Crystal  Space group  System  Method  Remark  Result
polar o-phase (Pca21) HfO₂ (101) film with 8 layers of metal ions and vacuum on both sides  -  polarization along c, 1 OH⁻ adsorbed on the positive surface and 1 H⁺ on the negative surface per 36 Å² cell  HSE06 on r²SCAN+rVV10 geometries  not checked against measurements; sensitive to the arrangement of H  E_vac(P+ face) − E_vac(P− face) 0.28 eV; ΔIP vs. bare film (bulk VBM reference, mean of both surfaces) -0.55 eV
AlH(CH₃)₂ adsorbed on an aluminum-terminated RuAl(100) slab precovered with 22.3 ruthenium atoms per nm²  -  surface cell area 1.07 nm²  RPBE//rev-vdW-DF2  the same calculation in rev-vdW-DF2 missed its lab check on clean surfaces; a bond is so stretched that an adsorbate may be little more than its pieces; the program warned about an electronic state; an adsorbed state may be short-lived; it may split as it lands; the layer is metastable  E_ads (negative if bound) -2.97 eV; change in adsorption energy relative to the clean surface (positive = weaker binding) -1.69 eV
wurtzite-structure ZnO containing 25 at.% lithium and 25 at.% indium relative to total cations  -  fully relaxed Zn₂₄Li₁₂In₁₂O₄₈ supercell, one special quasi-random structure  GGA-PBEsol  not checked against measurements; the gap is narrow, which makes responses unsure  k_t² 18.0 %
H₂ adsorbed on the clean NiAl(110) surface  -  molecular adsorption, coverage 1.08 nm⁻²  rev-vdW-DF2  the same calculation in r2SCAN+rVV10 missed its lab check  adsorption energy E_ads (negative = exothermic) 0.05 eV
wurtzite GaN  P63mc  interstitial Fe, charge +3, spin 5/2, about C3v symmetry, nucleus: Ga with 4 N at 1.93 to 2.02 Å, 4.21 Å from the atom with the most spin, mean of 3 alike  HSE06  the isotropic part lacks core polarization  isotropic hyperfine parameter a(⁶⁹Ga) 0.78 MHz; dipolar hyperfine coupling T(⁶⁹Ga) (A∥ = A_iso + 2T) 0.73 MHz
wurtzite ZnO with Mg on 66.7% of the cation sites  -  (0001) film at -1% biaxial strain, one quasi-random Mg32Zn16O48 cell, uniform polarization reversal through the layered hexagonal structure  LDA  not checked against measurements  energy barrier to polarisation reversal, ΔE_b 199.8 meV per formula unit; energy of the polarization-reversed state with respect to the starting state, for a fixed dopant arrangement -0.3 meV per formula unit
HF₂⁻-induced splitting of the Hf–O bond in a water-solvated hafnium silicate cluster (HfF₃-OSi(OH)₃)  -  explicit solvation by 3 further H2O, 1 mol dm⁻³ etchant, mechanism in which the metal first coordinates the new ligand  r²SCAN-D4/SMD//B3LYP-D4  this method missed its lab check; the metal has fewer neighbors than in many solids, so may react far more easily than its film; the metal may hold too few waters; ωB97M-V's barriers on metals are below measured ones; forms with a further bridge, which can be much lower, were left out  effective activation Gibbs energy at 25 °C (maximum rise above the lowest preceding minimum, reactants included) 40.0 kJ/mol; lg(k/s⁻¹) per bond from Eyring theory at 25 °C and c(etchant) = 1 mol/L 5.8
homogeneous gas-phase protolytic reaction between SiF₄ and HCl producing SiClF₃ and HF  -  -  PW6B95-D3(BJ)//ωB97X-D3(BJ)  the same calculation in ωB97M-V missed its lab check on activation energies  ΔH‡(298 K) relative to separated reactants on the singlet surface 152.0 kJ/mol
amorphous Si₃N₄ surface with 4.3 NH₂ nm⁻² and 4.3 NH nm⁻²  -  reaction NH2* + FC6H4NH2 → C6H5FN* + NH3, 1.16 nm² supercell  optB88-vdW//r²SCAN+rVV10  r2SCAN+rVV10 missed its lab check on barriers; its edge-sharing tetrahedra may be unusually reactive; one patch of a glass that a learned potential made; the adsorbed and transition states count from slightly different forms of the surface; the slab has a lower form  transition-state energy relative to the adsorbed state 1.76 eV
alpha-Al₂O₃  R3̄c, rhombohedral  ruthenium interstitial (Ruᵢ), q = -2  r²SCAN  such values missed their lab check  initial-state O 1s BE shift vs. pristine bulk (one atom at 3.0 Å from the defect center, lower-valued of 2 distinct environments there) -1.43 eV; initial-state ΔE_B(O 1s) w.r.t. perfect crystal (one atom at r = 3.0 Å from defect center, higher-valued of 2 site types at this r) -1.36 eV; initial-state O 1s core-level binding energy shift relative to pristine bulk for an atom 3.1 Å from the defect center (3rd highest value among 3 inequivalent site types at that distance) -1.68 eV; initial-state O 1s core-level binding energy shift relative to the pristine crystal for an atom 3.1 Å from the defect center (2nd highest value among 3 inequivalent site types at that distance) -0.86 eV; O 1s binding energy shift from the defect-free crystal in the initial-state approximation, for one atom 3.1 Å from the defect centre (highest value of 3 site types at this distance) -0.69 eV
O-site F dopant in a-Ga₂O₃  -  O site originally coordinated by three Ga atoms at 1.85, 1.85 and 1.96 Å  r²SCAN  a learned potential made the glass; not checked against measurements; one site in one model  incorporation energy of ½F₂ into the O vacancy (initial charge 0, final charge +1, Fermi energy at the CBM, negative if exothermic) -4.46 eV; incorporation energy of ½F₂ into the O vacancy (initial charge +2, final charge +1, Fermi energy at the CBM, negative if exothermic) -5.24 eV
amorphous InGaZnO₄ with a low mass density of 5.24 g cm⁻³  -  In atom (bonded to 4 O; 3.94 Å from the defect) at an O vacancy (charge 0; the missing O was bonded to 1 In, 1 Ga and 1 Zn; nearest metals Zn at 1.7 Å, In at 1.7 Å, Ga at 2.8 Å, In at 3.1 Å and Ga at 3.3 Å)  r²SCAN  not checked against measurements; a learned potential made the glass; with the core hole its sign may differ  initial-state In 1s core-level binding energy shift relative to the In average in the defect-free film 0.40 eV; initial-state chemical shift of the In 1s XPS binding energy from the same atom's defect-free value -0.05 eV
clean In₂O₃(111) slab with the bixbyite structure  -  reaction In* + Al(C2H5)3(g) → [1 Al in In's place]* + In(C2H5)3(g) at a top In atom (originally bonded to 5 O), 1.78 nm² surface cell  rev-vdW-DF2//r²SCAN+rVV10  not checked against measurements  ΔE of the conversion reaction -1.78 eV
wurtzite GaN with Sr on 12.5% of the cation sites and Zr on 12.5% of the cation sites  -  stress-free, one quasi-random Ga36Sr6Zr6N48 cell  r²SCAN+rVV10  -  average Born effective charge of N perpendicular to the c axis -2.80 e; average Born effective charge of N, ∥ c -2.92 e
α-cristobalite SiO2(101) with 4.9 single silanols per nm²  -  etch step (*CH2)2(*O)SiF + H(g) → (*CH2)(*O)SiHF + *CH2• (H• breaking the Si-C back bond, from the Si side; CH2 in place of two of the site's O neighbours), 1.63 nm² cell  r²SCAN+rVV10  -  length of the Si–H bond formed in the reaction, in the product geometry 1.47 Å
Co/Si-terminated CoSi(100) with one Co atom 3.0 Å below the surface replaced by Si  -  -  rev-vdW-DF2  this method missed its lab check on pure metals; metastable, as a structure with a displaced host atom lies lower  impurity segregation energy, E(this site) − E(same site type 4.3 Å deep) -0.52 eV